At the GFN1-xTB (tight binding) level, Al4P2AsSb in Pmm2 (+1% strain applied along the [100] axis) shows an energy relative to the unstrained cell of 0.604 meV/atom and a uniaxial stress, positive in tension of 0.860 GPa.
According to SevenNet-0 (machine-learned potential), Mn5Pt2Pd3 in P2/m ((010) biaxial strain, ε = +2.4%) has an energy relative to the unstrained cell of 6.771 meV/atom and a mean in-plane stress, positive in tension of 3.202 GPa.
According to GFN1-xTB (tight binding), hcp Ir ((0001) biaxial strain, ε = -2%) has an energy relative to the unstrained cell of 16.45 meV/atom and a mean in-plane stress, positive in tension of -9.594 GPa.
According to PET-MAD-S 1.6 (machine-learned potential), Mg5CdO6 in C2/m ((001) in-plane biaxial strain of +1.5%, no out-of-plane cell relaxation) has an energy relative to the unstrained cell of 5.253 meV/atom and a mean in-plane stress, positive in tension of 5.401 GPa.
According to GGA-PBE, 3C-SiC in F-43m (+1.5% shear strain between [001] and [110]) has an energy relative to the unstrained cell of 1.772 meV/atom and a shear stress of 3.607 GPa.
At the Stillinger-Weber (force field) level, a free-standing 2D crystal of ordered W0.25Mo0.75S2 (uniaxial strain of +4.5% parallel to the shortest primitive vector) shows an energy relative to the unstrained cell of 17.04 meV/atom and a uniaxial stress, positive in tension of 4.172 N/m.
At the GGA-PBEsol level, YSc3AlN5 in Cm ((010) biaxial strain, ε = -0.5%) shows an energy relative to the unstrained cell of 0.873 meV/atom and a mean in-plane stress, positive in tension of -2.101 GPa.
According to DFT-LDA, Si2N2O in Cmc21 (-1% strain applied along the [100] axis) has an energy relative to the unstrained cell of 1.072 meV/atom and a uniaxial stress, positive in tension of -2.712 GPa.
According to GGA-PBEsol, TiGeSi2N4O2 in P1 (-1% strain applied along the [010] axis) has an energy relative to the unstrained cell of 0.699 meV/atom and a uniaxial stress, positive in tension of -1.370 GPa.
At the GGA-PBE level, Zr3PtS8 in R-3m (-3% biaxial strain in the (11-20) plane) shows an energy relative to the unstrained cell of 11.02 meV/atom and a mean in-plane stress, positive in tension of -2.592 GPa.
At the TPSS level, CuPt-ordered InAlP2 in R3m (-4.5% biaxial strain in the (0001) plane) shows an energy relative to the unstrained cell of 49.55 meV/atom and a mean in-plane stress, positive in tension of -7.825 GPa.
According to GFN1-xTB (tight binding), ordered In0.75Ga0.25N in Pm (+3% strain applied along the [010] axis) has an energy relative to the unstrained cell of 4.103 meV/atom and a uniaxial stress, positive in tension of 2.730 GPa.
According to Tersoff (force field), hexagonal-diamond Ge in P63/mmc (+1.5% biaxial strain in the (0001) plane) has an energy relative to the unstrained cell of 5.692 meV/atom and a mean in-plane stress, positive in tension of 2.615 GPa.
At the SevenNet-l3i5 (machine-learned potential) level, Ta in Im-3m (+1.6% uniaxial strain along [110]) shows an energy relative to the unstrained cell of 0.720 meV/atom and a uniaxial stress, positive in tension of 0.754 GPa.
According to PBE+D3, Sn3Si in P3m1 (-2% biaxial strain in the (0001) plane) has an energy relative to the unstrained cell of 8.513 meV/atom and a mean in-plane stress, positive in tension of -2.084 GPa.
According to PET-MAD-S 1.6 (machine-learned potential), W6ZnSiSe6 in P-6 (+0.75% strain applied along the [0001] axis) has an energy relative to the unstrained cell of 0.759 meV/atom and a uniaxial stress, positive in tension of 1.666 GPa.
According to GGA-PBE, MgHg3Zn2S6 in P3m1 (-1.5% uniaxial strain along [0001]) has an energy relative to the unstrained cell of 1.430 meV/atom and a uniaxial stress, positive in tension of -1.181 GPa.
According to GFN1-xTB (tight binding), Ge3Si11 in Imm2 (-1.5% uniaxial strain along [100]) has an energy relative to the unstrained cell of 1.891 meV/atom and a uniaxial stress, positive in tension of -1.810 GPa.
At the PET-MAD-S 1.6 (machine-learned potential) level, a free-standing 2D crystal of Sn2ZrPtS4Se4 (uniaxial strain of +3% in the sheet plane, transverse to the shortest primitive vector, no Poisson relaxation) shows an energy relative to the unstrained cell of 7.547 meV/atom and a uniaxial stress, positive in tension of 1.978 N/m.
According to r²SCAN, Ba2PdO3 in Immm ((001) biaxial strain, ε = +3%) (remark: doubtful) has an energy relative to the unstrained cell of 17.02 meV/atom.
According to PET-OMAD-S+D3(BJ) (machine-learned potential), ordered SrBr1.5I0.5 in P-6m2 ((10-10) biaxial strain, ε = +0.75%) has an energy relative to the unstrained cell of 0.370 meV/atom and a mean in-plane stress, positive in tension of 0.307 GPa.
According to rev-vdW-DF2, PdSe2O5 in C2/c (strained +6.75% in shear between [001] and [010]) has an energy relative to the unstrained cell of 5.085 meV/atom and a shear stress of 1.668 GPa.
At the Tersoff (force field) level, ordered Ge0.3125Si0.6875 in Pm ((010) biaxial strain, ε = +1%) shows an energy relative to the unstrained cell of 2.425 meV/atom and a mean in-plane stress, positive in tension of 1.828 GPa.
At the GGA-PBEsol level, Bi-IV ((100) biaxial strain, ε = -1.5%) (remark: doubtful) shows an energy relative to the unstrained cell of 4.076 meV/atom.